Computed values

Compound  Symmetry  Functional  Remark  Net moment [μB per atom]
rubidium lithium nickel nitride RbLi6Ni2N3  #166  r²SCAN  -  0.00
lithium scandium chromium silicide LiScCr2Si2  #99  r²SCAN  -  0.00
AlMo3N5  C2/m  r²SCAN  the magnetic order is undecided  0.00
sodium calcium cobalt nitride NaCaCo2N2  #134  r²SCAN  -  0.00
Na3BO3  #63  r²SCAN  -  0.00
bismuth manganese oxide Bi2MnO4  #14  r²SCAN  -  0.00
VCoB4  P6/mmm  r²SCAN  -  0.00
gadolinium zirconium oxide GdZrO4  #12  r²SCAN  -  0.00
ZnCoVTi2Si  #63  r²SCAN  -  0.00
intermetallic Co3Al2  #139  GGA-PBEsol  the magnetic order is undecided  0.52
Zn2NiMnHfGe4  #38  r²SCAN  the magnetic order is undecided  0.19
Sc4Si3  I-43m  r²SCAN  -  0.00
Te2SO7  #31  HSE06+D3  -  0.00
copper selenide CuSe  #164  r2SCAN+rVV10  -  0.00
strontium indium aluminum oxide SrInAlO4  #63  r²SCAN  -  0.00
Tc2PrSrO5N  #23  r²SCAN  4f moments left out  0.00
cobalt nickel germanide CoNi2Ge2  #31  r²SCAN  -  0.00
Al4SiC2  #143  r²SCAN  -  0.00
iron oxide Fe4O5  #63  r2SCAN+U  -  0.00
Cr6PdGa4  I4/mmm  r²SCAN  -  0.00
Mn2GeC  #194  r²SCAN  -  0.00
TiSi2N4  #227  r²SCAN  -  0.00
Fe2SBr2  #63  r2SCAN+U+rVV10  -  0.00
magnesium nickel palladium telluride MgNi2Pd9Te2  #6  r²SCAN  the magnetic order is undecided  0.20
titanium ruthenium sulfide TiRuS3  #182  r2SCAN+rVV10  -  0.00
molybdenum carbide Mo4C  #4  r²SCAN  -  0.00
barium rhodium selenide Ba3RhSe5  #127  r²SCAN  -  0.00
ZnGeN3H7S2  #146  HSE06  -  0.00
Zn3GeO4  #19  r²SCAN  -  0.00
zirconium tantalum boride ZrTa3B6  #38  r²SCAN  -  0.00
lanthanum chromium oxide La4Cr4O11  #6  r2SCAN+U  -  0.00
olivine-type CoLiAsO4  -  r2SCAN+U  -  0.00